DFT results

With PBEsol, we obtain for a neutral Ge vacancy in Si2CGe (P3m1) (36-atom cell) a N(E) within ~0.4 eV of EF of 0.177 states/eV per atom.

With PBEsol, we obtain for the (110) face of MnCo (#221) (4.0 Å film) a magnetization M of 1.88 μB/atom.

With PBE, we obtain for Mg-site In in ordered Sc3Mg0.5Cd0.5C (#225) (1 in 4) (remark: doubtful) a N(E) within ~0.4 eV of EF of 0.872 states/eV per atom.

With RPBE+D3, we obtain for ordered CdTe0.5S0.5 (#115) an electron band mass of 0.09 m₀.

Calculations on the (001) surface of YNbO4 (P2/c) (7.9 Å film) with HSE06@PBE yield an EA of 2.80 eV.

With HSE03, we obtain for ordered Al0.125In0.125Ga0.75As (#6) a calculated energy gap of 0.77 eV.

Calculations on the (110) surface of gamma-TiAl (P4/mmm) (14.0 Å film) with PBEsol yield a WF of 4.10 eV.

Calculations on the (010) surface of PbSO3 (P21/m) (10.6 Å film) with PBEsol yield a calculated minimum direct energy gap of 3.085 eV.

With rev-vdW-DF2, we obtain for a nanosheet of ordered InTe0.5Se0.25S0.25 (#8) (2 layers) an electron band mass of 0.15 m₀.

With PW91, we obtain for the neutral Sc vacancy in Sc2Ge2Te5 (#164) (36-atom cell) (remark: doubtful: the moment doesn't fit the electron count, so bands are partly filled on this k-mesh) a calculated largest spacing between adjacent energy levels near the Fermi level of 0.558 eV and a calculated HOMO-LUMO gap of 0.000 eV.

With PBE, we obtain for InNaH2O2 (#5) a V/N of 12.7 Å3/atom.

With PBE, we obtain for L12 Pd3Sc (remark: doubtful) a N(E) within ~0.4 eV of EF of 0.535 states/eV per atom.